Crystal  Symmetry  Theory  Result
CuC<sub>5</sub>N<sub>2</sub>H<sub>5</sub>I  P-1  r²SCAN+rVV10 shifted to the HSE06 gap  refractive index at 589 nm (at 21° from a) 1.90; refractive index at 589 nm (at 33° from b) 2.20; refractive index at 589 nm (at 28° from c) 2.86
Al<sub>4</sub>Au<sub>3</sub>MgY<sub>2</sub>  P-4m2  r²SCAN  electrons per atom (filled shells, Y 4d) 2.1; band centre from the Fermi level (filled shells, Y 4d) -2.10 eV; electrons per atom (filled shells, Au 5d) 9.6; band centre from the Fermi level (filled shells, Au 5d) -5.60 eV; electrons per atom (filled shells, Al 3p) 2.6; band centre from the Fermi level (filled shells, Al 3p) -2.97 eV
CoLaSi<sub>2</sub>  Cmcm  r²SCAN  electrons per atom (filled shells, Si 3p) 2.9; band centre from the Fermi level (filled shells, Si 3p) -3.12 eV
Mn<sub>2</sub>IBr<sub>2</sub>F  P3m1  r²SCAN+U+rVV10  electrons per atom (filled shells, F 2p) 5.8; band centre from the valence band top (filled shells, F 2p) -4.20 eV